| crystal | symmetry | system | theory | remark | highest phonon wavenumber at q = 0 (without LO–TO splitting) [cm⁻¹] | experiment |
|---|---|---|---|---|---|---|
| AlGa5P2As4 | Pmm2 | - | GGA-PBEsol | without LO-TO splitting | 390 | - |
| CaWSe4 | I41/a | - | PET-MAD-S 1.6 (machine-learned potential) | without LO-TO splitting | 316 | - |
| Ru2LaKO6 | P4/mmm | - | SevenNet-l3i5 (machine-learned potential) | without LO-TO splitting | 583 | - |
| Ni4Pt5 | C2/m | - | EAM (force field) | without LO-TO splitting | 220 | - |
| Co2Au2In3Sb3 | P3m1 | - | GGA-PBEsol | without LO-TO splitting | 221 | - |
| Sn4AgPt2 | R-3m | - | PET-MAD-S 1.6 (machine-learned potential) | without LO-TO splitting | 163 | - |
| MnCo3Fe4B4 | Amm2 | - | PET-OMat-S (machine-learned potential) | without LO-TO splitting | 549 | - |
| B2 IrAl | Pm-3m | at 16 GPa | GGA-PBEsol | without LO-TO splitting | 332 | - |
| Ni3Ti | P2_1/m | - | MEAM (force field) | without LO-TO splitting | 329 | - |
| Sc3Ca2Se6 | C2/m | - | GGA-PBEsol | without LO-TO splitting | 285 | - |
| MnHf2 | I4/mmm | - | GGA-PBEsol | without LO-TO splitting | 186 | - |
| TiSc2O3 | P-3m1 | - | MACE-MPA-0 (machine-learned potential) | without LO-TO splitting | 420 | - |
| In2CuNi2 | P3m1 | - | PET-OMat-S (machine-learned potential) | without LO-TO splitting | 243 | - |
| MnBSn | P2_1/m | - | PET-OMat-S (machine-learned potential) | without LO-TO splitting | 762 | - |
| Ti2ZnRh5 | I4/mmm | - | PET-OMAD-S (machine-learned potential) | without LO-TO splitting | 255 | - |
| PdYSi | P6_3/mmc | - | r²SCAN | doubtful: it relaxed to a cell whose proportions differ from the given one's by over 8%; without LO-TO splitting | 341 | - |
| TiSSe | - | free-standing 2D crystal, in-plane uniaxial ε = +4%, ⊥ shortest lattice translation | r²SCAN | without LO-TO splitting | 356 | - |
| pyrite-type MgSe2 | Pa-3 | - | GGA-PBEsol | without LO-TO splitting | 267 | - |
| VAu3NaTe4 | P-43m | - | SevenNet-0 (machine-learned potential) | without LO-TO splitting | 191 | - |
| Cs2TiI6 | Fm-3m | - | N12 | without LO-TO splitting | 184 | - |
| Fe6Si | R-3m | - | MACE-MPA-0 (machine-learned potential) | without LO-TO splitting | 292 | - |
| Al2Ir2FeMnSc2 | P-4m2 | - | rVV10 | without LO-TO splitting | 333 | - |
| Au6TiHf3 | Amm2 | - | PET-OMat-S (machine-learned potential) | without LO-TO splitting | 177 | - |
| Li8Ag | I4/mmm | - | PET-OMat-S (machine-learned potential) | without LO-TO splitting | 335 | - |
| Ga4Ru5Mn | P4/mmm | - | GGA-PBEsol | without LO-TO splitting | 288 | - |
| ZnSc6Se2 | P-62m | - | PET-OMat-S (machine-learned potential) | without LO-TO splitting | 241 | - |
| trigonal Se | P3121 | +4.5% uniaxial strain along [11-20] | r²SCAN+D3(BJ) | without LO-TO splitting | 238 | unstrained Se (trigonal selenium, P3121): highest zone-centre phonon 237 cm⁻¹ (single crystal, A1, Raman) |
| Sn2Pd2Ca | I4/mmm | - | PET-OMat-S (machine-learned potential) | without LO-TO splitting | 182 | - |
| Pb2SrTe3 | P-3m1 | - | GGA-PBEsol | without LO-TO splitting | 136 | - |
| AlCu3Nb | Cmcm | - | GGA-PBEsol | without LO-TO splitting | 304 | - |
| CoPd5Si3 | I-4m2 | - | GGA-PBEsol | without LO-TO splitting | 385 | - |
| ZrBi2CaO6 | P-6m2 | - | SevenNet-l3i5 (machine-learned potential) | without LO-TO splitting | 626 | - |